{"compound": "F at O's lattice site in an m-HfO2(010) stack between TiN(001) electrodes", "system": "interface 1, 2.1 Å from the electrode's outermost plane, site bonded to 3 Hf and 1 Ti, 9.4×10¹³ /cm²", "method": "HSE", "remark": "one site in one model; includes another atom's leaving its site", "electron transfer to the electrode from the defect (QTAIM/Bader), number of electrons": 0.55, "Bader charge on F [e]": -0.81}
{"compound": "interstitial O in a stack of orthorhombic Hf0.5Zr0.5O2 between TiN(111) electrodes with 5.6 more O per nm²", "system": "7.5 Å from the electrode's outer plane at interface 1, in the orthorhombic Hf0.5Zr0.5O2, 6.3×10¹³ per cm²", "method": "LAK", "remark": "one site in one model", "electron transfer to the electrode from the defect (QTAIM/Bader), number of electrons": -0.79, "Bader charge on O [e]": -1.35}